First-principles data

rhombohedral LaAlO₃(101̄4) covered by orthorhombic Sc₂Se₃(001) | r²SCAN+rVV10 | work of separation 1.42 J/m² | shortest distance across 1.92 Å | interface dipole 0.13 eV
Ni₄B₃ on top of Si(001) | r²SCAN with HSE06 band edges (remark: this method failed its lab check) | electron barrier 0.58 eV | hole barrier 0.54 eV
monoclinic TaAs₂(201̄) covered by tetragonal MoO₂(001) | r²SCAN+rVV10 | work of separation 1.77 J/m² | shortest distance across 2.17 Å | contact potential -0.96 eV
P63mc ZnS(10-10) [4H polytype] on C2/m AlNbO4(001) | r²SCAN+rVV10 | work of separation 0.55 J/m² | shortest distance across 2.05 Å | interface dipole 0.66 eV
HfRh₃ on top of AlGaN₂(0001) | r2SCAN | interface energy 1.04 J/m²
NbN on top of O-terminated diamond(001) | r²SCAN with HSE06 band edges (remark: this method failed its lab check) | electron barrier 3.28 eV | hole barrier 2.02 eV
InP/In₀.₃₁₂₅Al₀.₆₂₅Ga₀.₀₆₂₅As interface, strained to InP (001) | HSE06 + SOC | electron barrier from the first layer into the second 0.389 eV | hole barrier from the first layer into the second -0.180 eV | calculated first layer's gap 1.384 eV | calculated second layer's gap 1.593 eV
Pmc21 AlGaN2(110) [wurtzite (10-10)] on P63/mmc GaSe(0001) | r²SCAN+rVV10 | work of separation 0.37 J/m² | shortest distance across 3.31 Å | interface dipole 0.25 eV
I4/mmm WSi2(001) on R-3c TeO3(01-12) | r²SCAN+rVV10 (remark: this method failed a lab check: work of separation) | work of separation 5.89 J/m²
cubic RbI(100) covered by cubic YIr₂(100) | r²SCAN+rVV10 (remark: this method failed a lab check: work of separation) | work of separation 0.83 J/m²
rhombohedral RbDyO₂(0001) covered by half-Heusler NbFeSb(110) | r²SCAN+rVV10 | work of separation 0.35 J/m² | shortest distance across 3.68 Å | interface dipole 2.57 eV
TaNi₂ on top of AlN(0001) | r2SCAN | interface energy 2.37 J/m²